Computed values

Ti4SnSbN2 (P-6m2), 121Sb Mössbauer spectrum
functional: r2SCAN
Sb isomer shift relative to InSb: 0.24 mm/s
Sb quadrupole interaction eQV_zz: 9.24 mm/s
electric field gradient Vzz at Sb: -21.1 ×10²¹ V/m²
EFG asymmetry parameter η at the Sb site: 0.00

PdCrSbO6 (P42nm), 121Sb Mössbauer parameters
functional: r2SCAN
Sb isomer shift relative to InSb: 7.77 mm/s
Sb quadrupole interaction eQV_zz: 2.46 mm/s
electric field gradient Vzz at Sb: -5.62 ×10²¹ V/m²
EFG asymmetry parameter η at the Sb site: 0.86

Co2Ti3Sb(PO4)6 (P1), 121Sb Mössbauer spectrum
functional: r2SCAN
Sb isomer shift relative to InSb: -10.24 mm/s
Sb quadrupole interaction eQV_zz: 0.87 mm/s
electric field gradient Vzz at Sb: -1.98 ×10²¹ V/m²
EFG asymmetry parameter η at the Sb site: 0.73

Sn4SbTe2Se (P2/m), 121Sb Mössbauer parameters
functional: r2SCAN+rVV10
Sb isomer shift relative to InSb: -0.59 mm/s
Sb quadrupole interaction eQV_zz: -1.44 mm/s
electric field gradient Vzz at Sb: 3.27 ×10²¹ V/m²
EFG asymmetry parameter η at the Sb site: 0.29

Sn2SbCl7 (C2/c), 121Sb Mössbauer parameters
functional: r2SCAN+rVV10
Sb isomer shift relative to InSb: -7.37 mm/s
Sb quadrupole interaction eQV_zz: 8.31 mm/s
electric field gradient Vzz at Sb: -18.9 ×10²¹ V/m²
EFG asymmetry parameter η at the Sb site: 0.50

Tl4Pa3SbO12 (Im-3m), 121Sb Mössbauer parameters
functional: r2SCAN
Sb isomer shift relative to InSb: 7.37 mm/s
Sb quadrupole interaction eQV_zz: 0.00 mm/s

Pd2SnSb (P-6m2), 121Sb Mössbauer parameters
functional: r2SCAN
Sb isomer shift relative to InSb: -0.17 mm/s
Sb quadrupole interaction eQV_zz: -0.59 mm/s
electric field gradient Vzz at Sb: 1.34 ×10²¹ V/m²
EFG asymmetry parameter η at the Sb site: 0.00

Y5SbTe4 (I4/mmm), 121Sb Mössbauer spectrum
functional: r2SCAN+rVV10
Sb isomer shift relative to InSb: 1.69 mm/s
Sb quadrupole interaction eQV_zz: 1.63 mm/s
electric field gradient Vzz at Sb: -3.72 ×10²¹ V/m²
EFG asymmetry parameter η at the Sb site: 0.00

Ag2SbBr5 (Cm), 121Sb Mössbauer parameters
functional: r2SCAN+rVV10
Sb isomer shift relative to InSb: -5.83 mm/s
Sb quadrupole interaction eQV_zz: 8.44 mm/s
electric field gradient Vzz at Sb: -19.2 ×10²¹ V/m²
EFG asymmetry parameter η at the Sb site: 0.10

La2Pd4Sn3Sb (P-4m2), 121Sb Mössbauer parameters
functional: r2SCAN
Sb isomer shift relative to InSb: 0.53 mm/s
Sb quadrupole interaction eQV_zz: 7.30 mm/s
electric field gradient Vzz at Sb: -16.7 ×10²¹ V/m²
EFG asymmetry parameter η at the Sb site: 0.00

Ni6AlSb (P4/mmm), 121Sb Mössbauer parameters
functional: r2SCAN
Sb isomer shift relative to InSb: 2.73 mm/s
Sb quadrupole interaction eQV_zz: -1.90 mm/s
electric field gradient Vzz at Sb: 4.34 ×10²¹ V/m²
EFG asymmetry parameter η at the Sb site: 0.00

NaSbH2Cl8 (C2/m), 121Sb Mössbauer parameters
functional: r2SCAN+rVV10
Sb isomer shift relative to InSb: 4.72 mm/s
Sb quadrupole interaction eQV_zz: 1.76 mm/s
electric field gradient Vzz at Sb: -4.01 ×10²¹ V/m²
EFG asymmetry parameter η at the Sb site: 0.04